GGA-PBEsol predicts that Ge4SeSTe2 [No. 10] has an incompressibility of 62 GPa.
PET-OMat-S (machine-learned potential) predicts that LuAlN2 [No. 123] (on the lattice of ScAlN2) has an incompressibility of 294 GPa.
GGA-PBE gives CrW [No. 65] an incompressibility of 273 GPa.
MACE-MPA-0 (machine-learned potential) predicts that Pb4C3Ge [P-43m] has an incompressibility of 66 GPa.
Experimentally, SiC (F-43m) has a bulk modulus of 227 GPa (3C, Raman). GGA-PBEsol gives 3C-carborundum [No. 216] an incompressibility of 221 GPa.
GGA-PBEsol predicts that YHg [No. 221] has an incompressibility of 74 GPa.
PET-OMat-S (machine-learned potential) gives AuCuSn2 [No. 51] an incompressibility of 72 GPa.
DFT-LDA gives AgAuS [No. 63] an incompressibility of 50 GPa.